DFT (PBEsol) run on tetragonal FePt6Cu (I4/mmm) finished: volume = 14 Å³ per atom